First-principles data

| Compound | System | Theory | Remark | Thermochemical threshold energy at 0 K [eV] |
|---|---|---|---|---|
| gas-phase dissociative ionization e⁻ + AsMe2Ph → AsMe2 + Ph⁺ + 2 e⁻ | - | PBE0-D3(BJ)//ωB97X-D3(BJ) | not checked against measurements | 11.38 |
| gas-phase dissociative electron attachment e⁻ + Ta(NtBu)H2 → Ta(NtBu)H + H⁻ | - | CCSD(T)//ωB97X-D3(BJ) | not checked against measurements; a ground state's spin is unsure; lacks the spin-orbit correction | 2.59 |
| gas-phase dissociative electron attachment e⁻ + SnH3Ph → SnH2Ph + H⁻ | - | B2GP-PLYP-D3(BJ)//ωB97X-D3(BJ) | not checked against measurements | 2.60 |
| gas-phase dissociative ionization e⁻ + In(dmp) → In⁺ + dmp + 2 e⁻ | dmp: 3-dimethylaminopropyl | ωB97M-V//ωB97X-D3(BJ) | not checked against measurements | 8.23 |
| gas-phase ion-pair formation e⁻ + Al(MeCp)Me → AlMe⁺ + MeCp⁻ + e⁻ | - | CCSD(T)//ωB97X-D3(BJ) | not checked against measurements | 8.10 |
| CoI⁺ + CO + 2e⁻ channel in electron ionization of gas-phase CoI(CO) | - | B2GP-PLYP-D3(BJ)//ωB97X-D3(BJ) | not checked against measurements | 10.52 |
| dissociative attachment of a free electron to an isolated BBr molecule producing B and Br⁻ | - | ωB97M-V//ωB97X-D3(BJ) | not checked against measurements | 1.14 |
| gas-phase electron-impact dissociative ionization MoClI + e⁻ → I⁺ + MoCl + 2e⁻ | - | ωB97M-V//ωB97X-D3(BJ) | not checked against measurements; includes a large, rough spin-orbit shift | 12.89 |